Relaxed structures from a DFT study of these cases:
- the reaction Ga(acnac)2* + F* + Hacnac(g) → Ga(acnac)3* + HF(g) (acnac = 4-iminopent-2-en-2-olate) at a top Ga atom (originally bonded to 3 F and 2 O) on fluorinated β-Ga2O3(010), with 11.6 F per nm²
- the reaction Ga(acnac)3* → Ga vacancy + Ga(acnac)3(g) (acnac = 4-iminopent-2-en-2-olate) at a top Ga atom (originally bonded to 3 F and 2 O) on fluorinated β-Ga2O3(010), with 11.6 F per nm²
- the reaction Ga* + 3 F* → Ga vacancy + GaF3(g) at a top Ga atom (originally bonded to 3 F and 2 O) on fluorinated β-Ga2O3(010), with 11.6 F per nm²
- the reaction Ga* + 3 F* + 3 Hacnac(g) → Ga vacancy + Ga(acnac)3(g) + 3 HF(g) (acnac = 4-iminopent-2-en-2-olate) at a top Ga atom (originally bonded to 3 F and 2 O) on fluorinated β-Ga2O3(010), with 11.6 F per nm²
- the vacancy left by removing a top Ga atom (originally bonded to 3 F and 2 O) and 3 F on fluorinated β-Ga2O3(010), with 11.6 F per nm²
- a top Ga atom (originally bonded to 3 F and 2 O) carrying 2 acnac (the surface has 2 F fewer; acnac = 4-iminopent-2-en-2-olate) on fluorinated β-Ga2O3(010), with 11.6 F per nm²
- a top Ga atom (originally bonded to 3 F and 2 O) carrying 3 acnac (the surface has 3 F fewer; acnac = 4-iminopent-2-en-2-olate) on fluorinated β-Ga2O3(010), with 11.6 F per nm²

They can include metastable forms and reference structures, such as a clean host or a free molecule. Learned potentials proposed many of the starting structures, and made any amorphous part.

A slab (C15F29Ga48H24N3O59), relaxed in r2SCAN+rVV10 with the first 48 atoms held:
178
Lattice="11.595 0 0 -2.9132 11.8541 0 0 0 30" pbc="T T F"
F 0.421 1.846 6.002
F 6.207 1.847 6.006
F 2.45 10.017 6.001
F 8.243 10.016 6
F 1.438 5.93 6.186
F 7.235 5.929 6.186
F 4.337 5.929 6.371
F 10.134 5.93 6.371
Ga 0.072 5.023 7.224
Ga 5.868 5.022 7.224
Ga 2.802 6.839 7.224
Ga 8.6 6.838 7.224
F 1.545 0.019 7.572
F 7.342 0.02 7.572
Ga 1.18 1.976 7.566
Ga 6.975 1.976 7.567
O 1.456 3.825 7.609
F 4.438 3.794 7.647
O 7.253 3.825 7.608
F 10.237 3.793 7.646
O 1.418 8.035 7.608
O 7.216 8.034 7.609
F -1.565 8.067 7.646
F 4.232 8.066 7.645
Ga 1.692 9.885 7.566
Ga 7.489 9.884 7.566
F 1.327 11.842 7.574
F 7.126 11.844 7.573
O 0.003 5.939 8.832
O 2.871 5.923 8.832
O 5.801 5.938 8.832
O 8.669 5.922 8.832
O 2.711 2.022 8.922
O 8.508 2.022 8.923
Ga 2.882 4.02 8.894
Ga 8.68 4.019 8.893
Ga -0.009 7.841 8.893
Ga 5.79 7.84 8.894
O 0.161 9.838 8.921
O 5.959 9.839 8.92
Ga 4.268 1.071 9.055
Ga 10.066 1.071 9.054
O 0.104 1.823 9.086
O 5.9 1.823 9.087
O 2.77 10.037 9.085
O 8.567 10.038 9.085
Ga -1.396 10.79 9.053
Ga 4.402 10.79 9.053
Ga -0.039 4.853 10.33
Ga 5.749 4.851 10.323
Ga 2.915 7.008 10.327
Ga 8.721 7.006 10.324
O 4.145 3.967 10.384
O 9.948 3.976 10.387
O -1.272 7.888 10.377
O 4.524 7.881 10.387
Ga 1.345 1.845 10.546
O 1.531 3.846 10.472
O 7.329 3.862 10.467
O 1.348 8.012 10.463
O 7.143 7.995 10.473
Ga 1.525 10.021 10.55
O 10.051 0.044 10.567
O 4.27 0.079 10.605
Ga 7.119 1.874 10.567
Ga 7.353 9.987 10.573
O -1.393 11.794 10.597
O 4.418 11.818 10.568
Ga 2.964 4.071 11.906
Ga 8.77 4.084 11.902
O 5.813 5.843 11.888
O 0.053 5.879 11.874
O 2.823 5.984 11.875
O 8.643 6.004 11.883
Ga -0.083 7.797 11.89
Ga 5.703 7.773 11.903
O 0.111 1.984 12.04
O 2.764 2.091 12.013
O 8.556 2.096 11.994
O 0.11 9.775 11.965
O 5.917 9.763 11.984
O 2.76 9.891 12.046
Ga 10.112 1.086 12.073
O 5.934 1.977 12.068
O 8.535 9.91 12.074
Ga 4.366 10.775 12.079
Ga 4.339 1.074 12.197
Ga -1.453 10.791 12.187
O 4.148 4.024 13.429
O 10.033 4.087 13.418
Ga 5.785 4.784 13.394
Ga 0.051 4.908 13.429
Ga 2.837 6.991 13.406
Ga 8.651 7.034 13.402
O -1.329 7.828 13.383
O 4.457 7.784 13.408
Ga 1.362 1.922 13.471
O 1.575 3.895 13.523
O 7.426 3.973 13.484
O 7.056 7.909 13.497
O 1.291 7.954 13.501
Ga 1.534 9.962 13.494
O 10.105 0.025 13.577
O 1.529 0.061 13.625
Ga 7.132 1.898 13.585
Ga 7.338 9.954 13.6
O 4.347 11.835 13.584
O 4.267 0.001 13.66
F 5.838 2.257 14.812
Ga 8.847 3.998 14.845
F 8.661 9.682 14.83
F -0.137 2.051 14.942
O 8.545 2.139 14.889
F 2.875 5.926 14.891
F 5.905 5.899 14.863
F 0.071 6.025 14.87
F 8.628 5.963 14.911
Ga 5.625 7.888 14.86
Ga -0.256 8.112 14.869
F 2.984 9.746 14.936
O 5.894 9.749 14.877
O 0.254 9.871 14.862
Ga 3.061 3.879 14.987
Ga -0.027 11.755 15.035
Ga 9.894 0.99 15.105
O 2.491 1.997 15.102
Ga 4.46 10.831 15.117
H 5.298 3.451 16.146
H -2.385 11.553 16.079
N 4.423 3.929 16.35
O 1.721 4.059 16.437
O 4.193 0.062 16.518
F 9.451 4.08 16.523
F 5.082 7.693 16.528
F -0.817 7.826 16.509
N -1.471 11.758 16.481
F 4.517 11.827 16.545
F 10.188 0.069 16.558
Ga 1.521 1.995 16.747
H 8.757 9.525 17.125
H 10.681 2.78 17.202
H -0.004 5.838 17.284
C 4.377 4.678 17.414
C 1.916 4.933 17.43
C -1.268 10.875 17.513
C 1.175 11.24 17.587
N -0.125 2.318 17.654
H 2.975 10.148 17.83
H 6.426 4.256 17.901
C 3.165 5.275 17.865
H 5.942 5.963 17.956
C -2.435 10.078 17.977
C 0.682 5.476 18.051
C -0.03 10.705 18.086
C 5.627 4.94 18.187
O 2.584 1.982 18.307
H 8.363 10.739 18.324
C 2.433 10.949 18.342
H 3.088 11.817 18.33
H 0.162 4.679 18.59
H 3.238 5.999 18.665
H 0.912 6.283 18.745
H -2.149 9.379 18.759
C -0.322 1.965 18.9
H 0.04 10.034 18.931
H 9.327 1.159 19.029
H 9.364 2.914 19.036
H 5.452 4.878 19.261
C 9.87 2.026 19.42
H 2.223 10.621 19.359
C 2.082 1.66 19.455
C 0.73 1.554 19.75
H 3.818 0.689 20.195
C 3.107 1.449 20.523
H 9.83 2.015 20.506
H 3.669 2.377 20.656
H 0.465 1.259 20.755
H 2.665 1.156 21.473

A slab (C15F29Ga48H24N3O59), relaxed in r2SCAN+rVV10 with the first 48 atoms held:
178
Lattice="11.595 0 0 -2.9132 11.8541 0 0 0 30" pbc="T T F"
F 0.421 1.846 6.002
F 6.207 1.847 6.006
F 2.45 10.017 6.001
F 8.243 10.016 6
F 1.438 5.93 6.186
F 7.235 5.929 6.186
F 4.337 5.929 6.371
F 10.134 5.93 6.371
Ga 0.072 5.023 7.224
Ga 5.868 5.022 7.224
Ga 2.802 6.839 7.224
Ga 8.6 6.838 7.224
F 1.545 0.019 7.572
F 7.342 0.02 7.572
Ga 1.18 1.976 7.566
Ga 6.975 1.976 7.567
O 1.456 3.825 7.609
F 4.438 3.794 7.647
O 7.253 3.825 7.608
F 10.237 3.793 7.646
O 1.418 8.035 7.608
O 7.216 8.034 7.609
F -1.565 8.067 7.646
F 4.232 8.066 7.645
Ga 1.692 9.885 7.566
Ga 7.489 9.884 7.566
F 1.327 11.842 7.574
F 7.126 11.844 7.573
O 0.003 5.939 8.832
O 2.871 5.923 8.832
O 5.801 5.938 8.832
O 8.669 5.922 8.832
O 2.711 2.022 8.922
O 8.508 2.022 8.923
Ga 2.882 4.02 8.894
Ga 8.68 4.019 8.893
Ga -0.009 7.841 8.893
Ga 5.79 7.84 8.894
O 0.161 9.838 8.921
O 5.959 9.839 8.92
Ga 4.268 1.071 9.055
Ga 10.066 1.071 9.054
O 0.104 1.823 9.086
O 5.9 1.823 9.087
O 2.77 10.037 9.085
O 8.567 10.038 9.085
Ga -1.396 10.79 9.053
Ga 4.402 10.79 9.053
Ga -0.042 4.849 10.327
Ga 5.748 4.849 10.321
Ga 2.918 7.011 10.321
Ga 8.718 7.001 10.329
O 4.147 3.961 10.381
O 9.941 3.981 10.392
O -1.276 7.886 10.373
O 4.526 7.888 10.386
O 1.529 3.846 10.468
O 7.326 3.86 10.476
O 1.349 8.008 10.455
O 7.141 7.999 10.471
Ga 1.523 10.023 10.542
O 4.272 0.082 10.606
O 10.053 0.051 10.581
Ga 1.336 1.847 10.561
Ga 7.116 1.876 10.578
Ga 7.349 9.993 10.571
O -1.393 11.796 10.589
O 4.417 11.822 10.565
Ga 2.962 4.064 11.894
Ga 8.766 4.085 11.912
O 5.8 5.844 11.884
O 0.053 5.873 11.87
O 2.833 5.982 11.867
O 8.625 6.007 11.892
Ga -0.077 7.788 11.875
Ga 5.707 7.778 11.902
O 2.755 2.095 12.013
O 8.558 2.095 12.002
O 0.113 9.769 11.952
O 5.924 9.776 11.996
O 2.77 9.876 12.024
Ga 10.111 1.075 12.108
O 0.108 1.98 12.058
O 5.935 1.973 12.093
O 8.531 9.907 12.07
Ga 4.364 10.775 12.069
Ga 4.329 1.081 12.197
Ga -1.453 10.778 12.157
O 4.144 4.022 13.434
O 10.005 4.111 13.433
Ga 5.776 4.793 13.388
Ga 0.021 4.925 13.438
Ga 2.846 7.006 13.383
Ga 8.639 7.059 13.409
O -1.324 7.815 13.356
O 4.454 7.819 13.403
Ga 1.34 1.917 13.522
O 1.556 3.917 13.499
O 7.396 3.951 13.516
O 1.292 7.948 13.478
O 7.015 7.888 13.48
Ga 1.549 9.942 13.473
O 1.526 0.046 13.586
O 10.143 0.026 13.642
Ga 7.137 1.894 13.611
Ga 7.352 9.955 13.608
O 1.379 11.833 13.642
O 4.364 11.827 13.578
Ga -0.279 8.12 14.848
F 8.663 9.466 14.78
O 0.277 9.863 14.848
F -0.108 2.142 14.905
O 8.57 2.118 14.878
F 5.845 2.167 14.901
Ga 2.952 3.902 14.909
Ga 8.831 3.987 14.874
F 5.838 5.874 14.886
F 2.938 5.952 14.877
F 8.589 5.98 14.903
F 0.054 6.067 14.865
Ga 5.619 7.891 14.859
F 2.998 9.723 14.899
O 5.934 9.762 14.931
O 2.586 1.975 15.04
Ga -0.063 11.737 14.953
Ga 4.478 10.817 15.098
Ga 10.001 1.052 15.155
H 5.08 3.291 16.192
O 1.572 4.297 16.282
O -1.567 11.481 16.251
H 4.975 0.412 16.429
N 4.155 3.623 16.481
F 9.383 4.127 16.549
F 5.053 7.701 16.519
F -0.807 7.878 16.511
F 4.165 11.755 16.542
N 3.989 0.232 16.64
F 10.169 0.456 16.785
Ga 3.097 1.961 17.022
H 0.58 1.904 17.074
H 8.101 10.111 17.069
H 6.167 5.344 17.218
C 1.762 4.991 17.325
C -1.475 10.759 17.279
C 4.2 4.615 17.448
H -0.344 5.102 17.612
N 1.339 1.973 17.744
H 0.494 6.634 17.729
C 0.948 11.152 17.665
H 2.797 10.119 17.762
C 8.909 10.056 17.789
C 3.053 5.228 17.875
C 5.535 4.936 18.012
C 0.565 5.571 17.985
H 9.165 9.017 18
C -0.252 10.59 17.994
H 6.01 4.021 18.378
C 2.179 10.756 18.401
H 10.59 2.878 18.57
H 2.786 11.628 18.645
H 3.128 5.948 18.678
H 8.596 10.524 18.728
O 3.885 2.082 18.816
H 5.471 5.675 18.807
H -0.266 9.888 18.817
C 0.96 2.14 18.992
H 10.642 1.211 19.081
H 0.645 5.492 19.071
C -0.511 2.193 19.265
H 1.927 10.202 19.303
C 3.252 2.22 19.928
C 1.873 2.259 20.06
H 10.878 2.497 20.289
H 4.776 3.234 21.006
H 1.463 2.389 21.051
C 4.135 2.358 21.131
H 4.794 1.49 21.195
H 3.568 2.453 22.054
